Formula; Theory; Remark; Result
CH3* + O* → CH2* + OH* on Ru(0001); harmonic transition-state theory on optB88-vdW//rev-vdW-DF2; the same calculation in rev-vdW-DF2 missed its lab check on barriers; "log₁₀(k_1/s⁻¹), forward step, per site with θ = 1 for each adsorbed reactant, T = 200 °C -2.3; log₁₀(k_1/s⁻¹), forward step, per site with θ = 1 for each adsorbed reactant, T = 300 °C 0.4; log₁₀(k_1/s⁻¹), forward step, per site with θ = 1 for each adsorbed reactant, T = 400 °C 2.3; log10 of the site-normalized backward rate constant in s⁻¹ at unit coverages, 300 °C 4.8"
MoOBr(ads) → MoBr(ads) + O(ads) on the Mo(110) surface; harmonic transition-state theory on rev-vdW-DF2; "this method missed its lab check on barriers; further bonds break past the saddle"; "log10(k_f/s⁻¹) at 200 °C 8.8; log10(k_f/s⁻¹) at 300 °C 9.4; log10(k_f/s⁻¹) at 400 °C 9.9; log10 of the site-normalized backward rate constant in s⁻¹ at unit coverages, 300 °C 8.9"